DFT results

At the WC level, an atomically thin sheet of Mo4TeSe2S5 (remark: doubtful) shows an electron affinity (EA) of 3.8 eV.
At the optB88-vdW level, an atomically thin sheet of SnZrHfSe6 (#146) (1 monolayer) shows an electron affinity (EA) of 5.9 eV.
According to DFT (LDA), an atomically thin sheet of Mo2SSeTe2 (#8) (2-layer slab) (remark: doubtful) has an electron affinity (EA) of 4.3 eV.
According to DFT-HSE06, a ZnCdSSe(100) slab (#31) (film thickness 6.1 Å) has an electron affinity (EA) of 3.5 eV.
At the sX-LDA level, a (110)-cut slab of Ga2NP (thickness t ≈ 9 Å (ordered-cell indices), Sb substitution at the outermost P sites) shows an electron affinity (EA) of 3.9 eV.
At the HISS level, a GaMoO3(110) slab (#15) (film thickness 13.4 Å) (remark: not the ground state) shows an electron affinity (EA) of 3.0 eV.
At the DFT-PBEsol level, a BaRbBr3(100) slab (#59) (film thickness 9.8 Å) shows an electron affinity (EA) of 2.1 eV.
At the DFT-r2SCAN level, the (11-20) surface of YGaN2 (P3m1) (7.0 Å film) shows an electron affinity (EA) of 2.0 eV.